KCu2TaSe4 [Ama2] by r2SCAN+rVV10 → εs 10.0